First-principles data

According to rev-vdW-DF2, Ru(CO)2 adsorbed on Ru(0001) precovered with 11.8 O per nm² (1.02 nm² cell) (remark: this method missed its lab check on clean surfaces) has a formation energy (reference phases: Ru(s), CH4(g), H2O(g), H2(g)) of 4.17 eV and a change in E_ads with respect to the pristine surface (positive = less strongly bound) of 1.37 eV.